First-principles data

At the r2SCAN level, W2TiSi2C5 [R3m] (+2% uniaxial strain along [0001]) shows a softest optical mode frequency at q = 0 (negative if unstable) of 50.61 cm-1.
According to PET-MAD-S 1.6 (machine-learned potential), Ba2IrO4 [I4/mmm] (+0.5% biaxial strain in the (110) plane) has a softest optical mode frequency at q = 0 (negative if unstable) of 96.01 cm-1.
At the PBEsol level, RbBe2F5 [C2, no. 5] shows a softest optical mode frequency at q = 0 (negative if unstable) of 47.24 cm-1, a direction-averaged optical dielectric constant of 1.883 and a long-wavelength index of refraction (isotropic average) of 1.372. Experiment gives RbBe2F5 (phase not stated) a refractive index of 1.332 (mean index).
According to r2SCAN, TiCo2Ni [P4/mmm, no. 123] (remark: doubtful) has a softest optical mode frequency at q = 0 (negative if unstable) of 204.2 cm-1.
At the HSE06 level, Y2PTe [R-3m, no. 166] shows a softest optical mode frequency at q = 0 (negative if unstable) of 126.1 cm-1.
According to PBEsol, NbTi3CN3 [P3m1, no. 156] has a softest optical mode frequency at q = 0 (negative if unstable) of 92.76 cm-1.
At the PBEsol level, LiInO2 [I-42d] shows a softest optical mode frequency at q = 0 (negative if unstable) of 118.2 cm-1, a direction-averaged optical dielectric constant of 4.137, a long-wavelength index of refraction (isotropic average) of 2.034 and a ne − no of 0.042.
According to LDA, RbLiBr2 [R-3m] has a softest optical mode frequency at q = 0 (negative if unstable) of 77.36 cm-1, a direction-averaged optical dielectric constant of 3.206, a long-wavelength index of refraction (isotropic average) of 1.791 and a ne − no of 0.028.